Computed values

amorphous Fe69B18Nb7Ge6 by r²SCAN (remark: a learned potential made the glass; this method failed its lab check) -> κph at 300 K 0.84 W m⁻¹ K⁻¹
HfO2/SiO2-doped Al2O3 glass (12.3 mol% HfO2 and 12.3 mol% SiO2) by r2SCAN+rVV10 (remark: a learned potential made the glass) -> mass density (ρ) 3.73 g/cc
amorphous Fe71B22Zr7 by r²SCAN (remark: a learned potential made the glass) -> vibrational specific heat (harmonic, T = 500 K) 0.485 kJ/(kg K), vibrational specific heat (harmonic, T = 600 K) 0.493 kJ/(kg K)
Si0.67Al0.33O0.98N0.57 glass by r2SCAN+rVV10 (remark: a learned potential made the glass) -> Cahill-Watson-Pohl minimum thermal conductivity at T = 300 K 1.4 W m⁻¹ K⁻¹, high-T Cahill-Watson-Pohl minimum thermal conductivity 1.9 W m⁻¹ K⁻¹, longitudinal sound speed cL 8.13 km/s, shear sound velocity 4.64 km/s
P2O5/Al2O3-doped SiO2 glass (10.3 mol% P2O5 and 4 mol% Al2O3) by r2SCAN with HSE06's shift (remark: a learned potential made the glass) -> calculated Tauc-plot optical bandgap 7.761 eV, optical constant n at 633 nm 1.476
Si0.67N0.1H0.23 glass (mass density 2.330 g cm⁻³) by r²SCAN (remark: a learned potential made the glass) -> static dielectric constant ε0 13.584
Se70Si25As5 glass by r2SCAN+rVV10 (remark: a learned potential made the glass; this method failed its lab check; its conductivities tend to be low) -> thermal conductivity at 300 K from Allen-Feldman theory 0.142 W m⁻¹ K⁻¹, thermal diffusivity at 300 K 0.120 mm²/s
SiO2-Al2O3-B2O3-BaO glass (18.7 mol% Al2O3, 10 mol% BaO and 6.2 mol% B2O3, balance SiO2) by r2SCAN with HSE06's shift (remark: a learned potential made the glass) -> calculated Tauc-plot optical bandgap 6.609 eV, optical constant n at 633 nm 1.545